Simulation summary

Compound  System  Functional  Remark  IS energy referenced to the separated reactants, neutral dangling bond and gas-phase HCl [eV]
As_2O≡Ga• centre near the interface of Al$_2$O$_3$ on cation-terminated In$_{0.5}$Ga$_{0.5}$As(001)  0.5 Å into the In0.5Ga0.5As from interface 1, the upper cation-terminated (001) face of In0.5Ga0.5As against Al2O3, total charge 0, reaction: among the atoms of Ga• + HCl, a step that breaks As-In, In-O, O-Al and Cl-H and forms In-O, In-Cl, Ga-H and Al-O  r²SCAN+rVV10  one path at one site in one model; an end point may not be fully relaxed; the reactants have a lower arrangement; not checked against measurements  -0.40